First-principles data

## Mo(PhEt)2 adsorbed on Mo(110) precovered with 4.6 O per nm², 1.75 nm² cell, PhEt: ethylbenzene
rev-vdW-DF2 results
shortest C–Mo bond length between adsorbate and surface: 2.26 Å
shortest H–Mo bond length between adsorbate and surface: 2.17 Å
length of the longest C-C bond within the adsorbed species: 1.53 Å
r_max(Mo–C), adsorbate-internal bonds: 2.43 Å

## 4H-SiC (P6₃mc), (C_Si + O_C) complex, 4H polytype, charge +2, Cs symmetry, local vibrational mode: the highest of 2
HSE06 at r2SCAN's lattice results
harmonic vibrational frequency: 1045 cm^-1